Calculated properties

r2SCAN+rVV10 gives a PbTiO<sub>3</sub>(001) thin-film capacitor (polar tetragonal P4mm phase) with Co-terminated CoAl(001) electrodes at zero bias (short circuit) (16 cation planes thick, ending in TiO2 below and PbO above, CsCl-type CoAl strained to fit the film, abrupt single-domain model, polarized away from the top interface, at the interface that the polarization points away from) (remark: not checked against measurements) an areal density of contacts between oxygen in the film and cobalt in the electrode of 6.6 per nm², a shortest contact distance between film O and electrode Co atoms of 1.81 angstrom, an average O(film)–Co(electrode) contact distance of 1.81 angstrom, an areal density of contacts between lead in the film and cobalt in the electrode of 6.6 per nm², a shortest contact distance between film Pb and electrode Co atoms of 2.47 angstrom and an average Pb(film)–Co(electrode) contact distance of 2.47 angstrom.